1. 3C-SiC:In (F-43m, [In] = 3.0×10²¹ cm⁻³, 6.25% of C sites), periodic dopants in the neutral charge state, lattice vectors of the r2SCAN-relaxed undoped host, spin-orbit effects omitted: TASK on r2SCAN geometries (remark: not checked against measurements; the valence band edge is ill-defined) calculated mean energy of the In p level in the gap (above the valence band edge) 1.49 eV, calculated bottom of the In p level in the gap (above the valence band edge) 0.99 eV, calculated top of the In p level in the gap (above the valence band edge) 1.97 eV, occupancy of the In p level in the band gap 85 %, share on In of the In p level in the gap 32 %